Calculated properties

protolytic elimination of CH₄ from AlH(CH₃)₂ + HBr to form AlH(CH₃)Br in the gas phase / r²SCAN-D4//ωB97X-D3(BJ) / ΔH of reaction at 298 K -171.8 kJ mol⁻¹
C on O's site near the interface of amorphous Al2O3 on β-Ga2O3(-201), 3.4 Å from interface 1 on the β-Ga₂O₃ side / r2SCAN (remark: one site in one model; includes a wider rearrangement of the stack; an unsure charge correction; its depth differs with its charge; the same calculation in HSE06 missed its lab check) / (+4/+2) charge transition level above the VBM of β-Ga₂O₃ 1.81 eV
amorphous HfO2 with 6.7 OH per nm², O atom (bonded to H and Si, and to Hf of the surface; donating an H bond to O) of intact adsorbed SiMe3(OH), coverage 0.84 per nm² / PBEsol ΔSCF on r²SCAN+rVV10 geometries (remark: not checked against measurements; one small patch, and a learned potential made the glass) / core-level O 1s binding-energy shift (relative to O bonded to H and Si in gaseous SiMe3(OH)) -1.32 eV
bare GaN(101̄0) surface, surface N atom (bonded to 3 Ga, and to Si of the adsorbate; 0.1 Å above the adsorbate-free surface's top heavy atom; one of 2 alike) beside reacted Si2Cl6 (split into Cl4Si2 (on Ga and N) and 2 × Cl (on Ga)), θ = 1.01 nm⁻² / HSE06 ΔSCF on r²SCAN+rVV10 geometries (remark: its lab check passed, but had no case like this; other products may be lower) / E_B(N 1s) (adsorbate-free surface E_vac = 0, calibrated to one experimental line) 402.90 eV / ΔBE(N 1s) vs. the substrate peak 1.11 eV
Nb-Al compound NbAl₃ (space group I4/mmm), D0_22, constant P = 8 GPa, tension ∥ [001], other stress components relaxed, stress and strain relative to the hydrostatically compressed cell / RPBE / true stress at 15% tensile strain 30.9 GPa / true stress at 17.5% tensile strain 33.3 GPa
free-standing (101) slab of tetragonal (P42/nmc) Hf₀.₅Zr₀.₅O₂ with 2 cation layers, indexed with a = 3.6 Å, b = 3.6 Å, c = 5.2 Å, Hf and Zr on alternating planes, each surface with 4 × (2 F in place of one O) per 45 Å² / r²SCAN+rVV10 (remark: not checked against measurements; the film left that phase as it relaxed, and what it became depends on the search) / percentage change from bulk in the separation of cation layers 1 and 2 (labelled from the surface whose vacuum level is higher) 26.1 %
α-Al₂O₃, Ca(Al)–F(O) center, q = +1, S = 1/2, approximately C1 symmetry / PBEsol on HSE06 geometries / summed spin population Σρ(Al) -0.01 electrons / summed spin population Σρ(Ca) 0.01 electrons / summed spin population Σρ(F) 0.00 electrons / summed spin population Σρ(O) 0.99 electrons
dissociation of adsorbed SiH₃CH₃ into adsorbed CH₃ and SiH₃ on Si-terminated Mo₃Si(110) with 7.4 preadsorbed Br atoms per nm², 1.35 nm² surface supercell / RPBE//rev-vdW-DF2 (remark: it binds differently on the clean surface; the top lies below the separated reactants or products) / TS energy shift, covered minus clean surface, gas-referenced 2.21 eV
amorphous In-Ga-Zn oxide (In:Ga:Zn = 1:2:1), O atom (neighbours Ga at 1.87 Å (which has 5 O), Zn at 1.91 Å (5 O), In at 2.15 Å (4 O); 2.62 Å from the defect) at an O vacancy holding one H (charge 0; as H on metal; the missing O was bonded to 2 In and 1 Ga; nearest metals Ga at 2.0 Å, In at 2.1 Å, In at 2.2 Å, In at 3.2 Å and Zn at 3.3 Å) / r2SCAN (remark: not checked against measurements; a learned potential made the glass; it may ionize in a larger cell; this form is never the stable one in HSE06) / Fermi contact coupling A_iso of ¹⁷O -24.3 MHz / principal ¹⁷O hyperfine coupling constant of smallest magnitude -19.4 MHz / ¹⁷O hyperfine coupling A_yy (intermediate-magnitude principal value) -19.7 MHz / principal ¹⁷O hyperfine coupling constant of largest magnitude -33.9 MHz
AlP (aluminum phosphide) (space group F4̄3m), (111) slab, Al atom 1.44 Å beneath the outermost atom on one side of a stepped slab, thickness 19.0 Å, in-plane cell 7.74 Å × 7.74 Å, cell angle 60° / r2SCAN (remark: may depend on the slab's thickness) / Bader charge 2.11 e / shortest Al-P interatomic distance 2.402 Å
second transition state of Zr-O bond breaking during aqueous etching of ZrO₂ with H₃PO₄ (modeled by the Zr(OH)₃-OZr(OH)₃ cluster), no further explicit waters, etchant at 1 mol/L, a path on which the metal first binds the new group; at this point: H transfer / ωB97M-V/SMD//B3LYP-D4 / WBI of the Zr–O bond to the leaving group 0.90 / q_IAO(central Zr) 1.81 e / charge of the departing O atom in the intrinsic atomic orbital basis -0.80 e
(OH + H)/Si(100)-(2×1) (one pair per dimer, all OH on one side of the row), C atom (in a molecule with no bond to the surface; bonded to 3 H and N; one of 3 alike) of intact adsorbed NMe3, θ = 0.85 nm⁻² / r²SCAN ΔSCF on r²SCAN+rVV10 geometries (remark: the surface is metastable, as it has a lower form) / E_B(C 1s) (adsorbate-free surface E_vac = 0, calibrated to one experimental line) 290.68 eV
β-Si₃N₄(0001) with 6.0 × 10¹⁴ OH/cm² and 6.0 × 10¹⁴ NH/cm², etch step (*N)2(*NH)Si(OH) + H2O(g) → (*N)(*NH)Si(OH)2 + *NH (H2O breaking the Si-N back bond (to *N), with a neighbouring group of the surface as the proton's relay), 1.50 nm² supercell / HSE06-D3(BJ)//r²SCAN+rVV10 (remark: r2SCAN+rVV10 missed its lab check on barriers; the saddle may be that of another motion; the surface is metastable, as it has a lower form) / E_a (from the adsorbed state) 2.08 eV / E_TS (relative to separated reactants) 1.50 eV / back-reaction barrier 0.73 eV
Rh substituting for one Ti atom at a depth of 0.4 Å in Si/Ti-terminated TiSi(210), a > c > b / rev-vdW-DF2 / height h of Rh above the top atoms of the bare surface -0.64 Å / shift of Rh from its lattice site 0.22 Å / shortest Rh–Si distance 2.31 Å / shortest Rh–Ti distance 2.87 Å / q_Bader(Rh) -0.89 e / largest atomic displacement in the host lattice 0.12 Å
Ta₂AlC (tantalum aluminum carbide) (space group P6₃/mmc), Rh(Al) / PBEsol on r²SCAN geometries (remark: not checked against measurements) / Rh impurity formation energy, referenced to bulk Rh and bulk Al 0.39 eV
1:3 reaction of gaseous TiF₄ and Si₂H₆ yielding one formula unit of solid TiSi₂ plus SiF₄(g), 3 H₂(g) and 3 SiH₄(g) / CCSD(T) with measured sublimation enthalpies and rev-vdW-DF2's formation energy of the solid / ΔH_rxn(298 K) -3.16 eV